formula	case	functional	remark	¹⁷O quadrupolar coupling constant C_Q [MHz]
InGaZnO4 in the amorphous state	O atom (bonded to 1 Ga and 3 Zn; 3.96 Å from the defect) at an O vacancy with one H 3.5 Å away (charge -1; as H on metal; the missing O was bonded to 3 In and 1 Ga; the metals nearest to the vacant site are In at 1.6 Å, In at 1.8 Å, In at 2.2 Å, Zn at 3.5 Å and Ga at 3.6 Å)	HSE06 on r2SCAN geometries	such values missed their lab check; a learned potential made the glass; metals trap two of the electrons, and in HSE06 such forms are almost never as stable as charge +1	1.04